Crystal, Symmetry, Case, Functional, Remark, Result
alpha-quartz SiO2, "P3221, No. 154", "pair made of C substituting for O and B substituting for Si, charge 0, spin 1/2, about C1 symmetry, nucleus: O with 2 Si at 1.61 to 1.62 Å, 2.79 Å from the atom with the most spin", HSE06, -, isotropic ¹⁷O hyperfine constant A_iso -5.60 MHz; electron–nuclear dipolar coupling constant T for ¹⁷O (A∥ = A_iso + 2T) -2.63 MHz; ¹⁷O NQCC -4.72 MHz; η_Q 0.42; spin density integrated over the atom's Voronoi cell 0.015 electrons; N_s↑ − N_s↓ in the atom's PAW sphere 0.001 electrons
monoclinic HfO2, P21/c, "Mo on Hf's site, charge -3, spin 1/2, about C1 symmetry, nucleus: O with 2 Hf at 1.99 to 2.08 Å and 1 Mo at 2.21 Å, 2.21 Å from the atom with the most spin", DD-PBE0 on HSE06 geometries, this charge is never the stable one, isotropic ¹⁷O hyperfine constant A_iso 2.71 MHz; electron–nuclear dipolar coupling constant T for ¹⁷O (A∥ = A_iso + 2T) -1.22 MHz; ¹⁷O NQCC -1.85 MHz; spin density integrated over the atom's Voronoi cell 0.018 electrons
θ-Al2O3, C2/m, "vacancy of O, charge -1, spin 1/2, on the O site with 3 Al at a mean 1.79 Å, about Cs symmetry, nucleus: O with 4 Al at 1.80 to 2.00 Å, 1.96 Å from the atom with the most spin", PBEsol on HSE06 geometries, -, isotropic ¹⁷O hyperfine constant A_iso -14.5 MHz; electron–nuclear dipolar coupling constant T for ¹⁷O (A∥ = A_iso + 2T) -0.25 MHz; ¹⁷O NQCC -0.93 MHz; spin density integrated over the atom's Voronoi cell 0.003 electrons
InGaZnO4, "P2/m, No. 10", "pair made of N substituting for O and Li substituting for Zn, Ga and Zn ordered in rows, charge +1, spin 1/2, on the O site with 2 Ga and 2 Zn at a mean 2.03 Å, about C1 symmetry, nucleus: O with 2 Ga at 1.89 to 1.90 Å, 1 Li at 2.00 Å and 1 Zn at 2.21 Å, 3.35 Å from the atom with the most spin", PBEsol on HSE06 geometries, this charge is never the stable one, isotropic ¹⁷O hyperfine constant A_iso -7.94 MHz; electron–nuclear dipolar coupling constant T for ¹⁷O (A∥ = A_iso + 2T) -4.33 MHz; ¹⁷O NQCC 4.32 MHz; spin density integrated over the atom's Voronoi cell 0.027 electrons
monoclinic ZrO2, P21/c, "interstitial Zr, charge +1, spin 1/2, about C1 symmetry, nucleus: O with 5 Zr at 2.16 to 2.44 Å and 1 O at 2.45 Å, 2.44 Å from the atom with the most spin", PBEsol on HSE06 geometries, -, isotropic ¹⁷O hyperfine constant A_iso -11.5 MHz; electron–nuclear dipolar coupling constant T for ¹⁷O (A∥ = A_iso + 2T) -1.12 MHz; ¹⁷O NQCC -2.15 MHz; spin density integrated over the atom's Voronoi cell 0.014 electrons
bixbyite In2O3, Ia-3, "Zn on In's site, charge +1, spin 1, on the In site with 6 O at a mean 2.19 Å, about C2 symmetry, nucleus: O with 3 In at 2.16 to 2.27 Å, with the most spin, mean of 2 alike", DD-PBE0 on HSE06 geometries, "a lower, rearranged state exists", isotropic ¹⁷O hyperfine constant A_iso -22.4 MHz; electron–nuclear dipolar coupling constant T for ¹⁷O (A∥ = A_iso + 2T) -59.8 MHz; ¹⁷O NQCC -12.7 MHz; spin density integrated over the atom's Voronoi cell 0.797 electrons
sinoite (Si2N2O), -, "O vacancy defect, charge -1, spin 1/2, about C1 symmetry, nucleus: O with 2 Si at 1.63 Å, 3.64 Å from the atom with the most spin", DD-PBE0 on HSE06 geometries, -, isotropic ¹⁷O hyperfine constant A_iso -9.54 MHz; electron–nuclear dipolar coupling constant T for ¹⁷O (A∥ = A_iso + 2T) -3.61 MHz; ¹⁷O NQCC -4.86 MHz; spin density integrated over the atom's Voronoi cell 0.040 electrons
ZnO, -, "pair made of the H interstitial and Cu substituting for Zn, charge +1, spin 1/2, about Cs symmetry, nucleus: O with 4 Zn at 1.97 to 1.98 Å, 5.14 Å from the atom with the most spin", PBEsol on HSE06 geometries, -, isotropic ¹⁷O hyperfine constant A_iso -2.12 MHz; electron–nuclear dipolar coupling constant T for ¹⁷O (A∥ = A_iso + 2T) -2.01 MHz; ¹⁷O NQCC -0.65 MHz; spin density integrated over the atom's Voronoi cell 0.012 electrons
zircon-type ZrSiO4, -, "Zr vacancy defect, charge -3, spin 1/2, about Cs symmetry, nucleus: O with 1 Si at 1.63 Å and 2 Zr at 2.13 to 2.32 Å, 2.86 Å from the atom with the most spin, mean of 2 alike", HSE06, this charge is never the stable one; the state is in doubt, isotropic ¹⁷O hyperfine constant A_iso -3.85 MHz; electron–nuclear dipolar coupling constant T for ¹⁷O (A∥ = A_iso + 2T) -3.58 MHz; spin density integrated over the atom's Voronoi cell 0.018 electrons; N_s↑ − N_s↓ in the atom's PAW sphere 0.001 electrons; atomic p spin population ρ_p (PAW sphere) 0.017 electrons
cubic Y2O3, -, "Y vacancy defect, charge -2, spin 1/2, on the Y site with 6 O at a mean 2.28 Å, about C1 symmetry, nucleus: O with 3 Y at 2.15 to 2.20 Å, 3.2 Å from the atom with the most spin", PBEsol on HSE06 geometries, this charge is never the stable one, isotropic ¹⁷O hyperfine constant A_iso -3.28 MHz; electron–nuclear dipolar coupling constant T for ¹⁷O (A∥ = A_iso + 2T) -10.3 MHz; ¹⁷O NQCC -2.01 MHz; spin density integrated over the atom's Voronoi cell 0.072 electrons
HfZrO4, Pc, "Al on Zr's site, polar orthorhombic phase, Hf and Zr in alternate (001) planes, charge +1, spin 1, about C1 symmetry, nucleus: O with 1 Al at 1.93 Å, 2 Hf at 2.13 to 2.42 Å and 1 Zr at 2.32 Å, 2.7 Å from the atom with the most spin", DD-PBE0 on HSE06 geometries, "a lower, rearranged state exists", isotropic ¹⁷O hyperfine constant A_iso -2.06 MHz; electron–nuclear dipolar coupling constant T for ¹⁷O (A∥ = A_iso + 2T) -3.70 MHz; spin density integrated over the atom's Voronoi cell 0.042 electrons
rutile GeO2, -, "O vacancy defect, charge +1, spin 1/2, about C2v symmetry, nucleus: O with 3 Ge at 1.88 to 1.91 Å, 1.88 Å from the atom with the most spin, mean of 2 alike", PBEsol on HSE06 geometries, this charge is never the stable one, isotropic ¹⁷O hyperfine constant A_iso -24.2 MHz; electron–nuclear dipolar coupling constant T for ¹⁷O (A∥ = A_iso + 2T) -3.49 MHz; ¹⁷O NQCC 8.14 MHz; spin density integrated over the atom's Voronoi cell 0.024 electrons
anatase (TiO2), -, "Al substituting for Ti, charge +1, spin 1, about Cs symmetry, nucleus: O with 1 Al at 1.98 Å and 2 Ti at 2.10 to 2.28 Å, with the most spin, mean of 2 alike", PBEsol on HSE06 geometries, "a lower, rearranged state exists", isotropic ¹⁷O hyperfine constant A_iso -12.5 MHz; electron–nuclear dipolar coupling constant T for ¹⁷O (A∥ = A_iso + 2T) -49.4 MHz; ¹⁷O NQCC -9.87 MHz; spin density integrated over the atom's Voronoi cell 0.679 electrons
β-Ga2O3, C2/m, "vacancy of Ga, charge +1, spin 1, on the Ga site with 4 O at a mean 1.84 Å, about C1 symmetry, nucleus: O with 2 Ga at 1.97 to 1.99 Å, with the most spin", r2SCAN on HSE06 geometries, "a lower, rearranged state exists; the state is in doubt; in a test radical the isotropic part was over 25% off the all-electron value", isotropic ¹⁷O hyperfine constant A_iso -51.3 MHz; electron–nuclear dipolar coupling constant T for ¹⁷O (A∥ = A_iso + 2T) -66.0 MHz
HfSiO4, I41/amd, "F on O's site, charge 0, spin 1/2, about Cs symmetry, nucleus: O with 1 Si at 1.61 Å and 2 Hf at 2.17 Å, 1.61 Å from the atom with the most spin", DD-PBE0 on HSE06 geometries, this charge is never the stable one, isotropic ¹⁷O hyperfine constant A_iso -66.6 MHz; electron–nuclear dipolar coupling constant T for ¹⁷O (A∥ = A_iso + 2T) -9.34 MHz; spin density integrated over the atom's Voronoi cell 0.059 electrons